When a surface Co atom (bonded to 7 Si, and to W of the adsorbate; 0.6 Å below the adsorbate-free surface's top heavy atom) beside reacted W(CO)6 (split into C5O5W (on Co and Si) and CO (on Co)) on clean Si-Co-Si trilayer-terminated CoSi2(111) (adsorbate coverage of 0.91 per nm²) is calculated with r2SCAN ΔSCF on r2SCAN+rVV10 geometries (remark: its lab check passed, but had no case like this; its calibration, in a metal, may not carry over; other products may be lower), the core-level Co 2p3/2 binding energy (from the Fermi level, calibrated to one measured line) is 778.38 eV.

When the reactant complex of the gas-phase reaction Mo(cyclo[CH2CHCHCHCHCHCH])(CO)2 + SiH3NHSiH3 → MoH(cyclo[CH2CHCHCHCHCHCH])(N(SiH3)2)(CO)2 (singlet; second reactant: a molecular model of an imide bridge; surface modeled: silicon nitride) is calculated with PBE0-D3(BJ)//ωB97X-D3(BJ) (remark: not checked against measurements), the enthalpy at 298 K relative to the separated reactants is -114.2 kJ/mol.

When CH4 adsorbed on Mo(321) precovered with 5.4 C per nm² (1.11 nm² cell) is calculated with RPBE//rev-vdW-DF2 (remark: the same calculation in rev-vdW-DF2 missed its lab check on clean surfaces; the surface itself rearranges; the layer rearranges into a lower form than its reference; the layer has a lower arrangement that the search missed; it binds differently on the clean surface), the change in adsorption energy from the clean surface (positive if weaker) is -0.15 eV.

When the aqueous cleavage of the Si-O bond of Si(OPO(OH)2)(OSiH3)2-OSiH3 (a cluster model of SiO2) by F⁻ (microsolvated by 3 extra waters, 1 mol/L etchant, associative route) is calculated with r2SCAN-D4/SMD//B3LYP-D4 (remark: this method missed its lab check; the change with temperature is unreliable), the log10 of the Eyring rate per bond in s⁻¹ (80 °C, 1 mol/L of etchant) is 9.7.

We ran HSE06 on a Ga dangling bond (backed by three N) with added Cl near the interface of Al2SiO5 on GaN(0001) (0.8 Å into the GaN from interface 1, the Ga face, (0001), of GaN against Al2SiO5) (remark: one site in one model; the site was built around H, so may be tight; a lower structure may be missing; the passivant also bonds to other atoms; includes a wider rearrangement of the stack; not checked against measurements) and found that its binding energy (positive if bound) relative to a free Cl atom (Fermi level at the VBM of GaN) is 0.73 eV.

We ran ωB97X-D3(BJ) on the gas-phase insertion SiCl4 + SiCl2 → Si2Cl6 and found that its activation entropy at 298 K and 1 bar (from separated reactants, singlet path) is -162.2 J/(mol K) and its zero-point contribution to the activation enthalpy (from separated reactants, singlet path) is 2.1 kJ/mol.

We ran r2SCAN+rVV10 on the band of the skeletal bend at CH bonded to two C and Hf (the lower in wavenumber of 2 such; 2 modes per cell) at the reacting site after the step O-H* + HfCp(NMe2)3 → O-Hf(C5H5)(NMe2)2* + HNMe2 on α-cristobalite SiO2(101) with 4.9 single silanols per nm² (1.6 nm² cell) (remark: the product may have lower forms) and found that its share of the named motion in the band is 79 %.

When gaseous SiH3Me⁺ (doublet, cation of: methylsilane) is calculated with ωB97X-D3(BJ), the Hirshfeld charge on the Si atom is 0.60 e, the Hirshfeld charge on each lone H on the central Si is 0.00 e, the Hirshfeld charge on the methyl ligand is 0.39 e, the Hirshfeld spin population on the Si atom is 0.26, the Hirshfeld spin population on each lone H on the central Si is 0.02 and the Hirshfeld spin population on the methyl ligand is 0.67.

When the reaction Ir(acac)(CO)2* + H* → Ir(CO)2* + Hacac* on Si-terminated IrSi(011) (axes b < a < c) (Hacac: acetylacetone (enol), acac: acetylacetonate) is calculated with RPBE//rev-vdW-DF2 (remark: only an estimate, as no saddle converged), the activation barrier from the separately adsorbed reactants is 0.99 eV.

When the reaction SiH4(g) + Cl* → SiH3* + HCl(g) (exchange with a surface group; the two bonds swap partners) at a surface Ge atom next to Si on Cl-covered Si(001)-2×1 (2.36 nm² cell) is calculated with rev-vdW-DF2//r2SCAN+rVV10 (remark: not checked against measurements; a higher saddle may lie on the way; other bonds change too; the saddle covers only a later part of the step), the activation barrier (from the adsorbed state) is 1.49 eV, the transition-state energy (relative to the separated reactants) is 1.36 eV and the reverse barrier (from the adsorbed products) is 1.00 eV.

We ran scalar-relativistic r2SCAN on an isolated neutral Ar–Xe atom pair (unrestricted formalism, lowest electronic state obtained) and found that its net number of unpaired spins (0.25 Å apart) is 2, its net number of unpaired spins (0.35 Å apart) is 0.00, its net number of unpaired spins (0.4 Å apart) is 0.00, its net number of unpaired spins (0.45 Å apart) is 0.00, its net number of unpaired spins (0.5 Å apart) is 2 and its net number of unpaired spins (0.6 Å apart) is 2.

We ran rev-vdW-DF2 on O-precovered Ir(111) (9.7 O per nm²) with adsorbed H2 (simulation cell of 1.03 nm² in the surface plane) (remark: this method missed its lab check on clean surfaces; the search may have missed a lower arrangement of the layer) and found that its adsorption energy (negative if bound) is -0.07 eV and its change in adsorption energy from the clean surface (positive if weaker) is -0.03 eV.